Computed values

crystal	system	method	remark	intensity-weighted mean harmonic frequency [cm-1]
SiO2(101) (α-cristobalite, 4.9 single silanols/nm²)	band of the O-H stretch of weakly hydrogen-bonded OH bonded to Si (2 modes per cell) at the reacting site before the step O-HfCl3* + H2O2 → O-HfCl2(OOH)* + HCl (earlier: HfCl4 binds at O-H and loses Cl as HCl), cell covering 1.6 square nanometres	DFT-PBEsol	such values missed their lab check in r2SCAN+rVV10	3598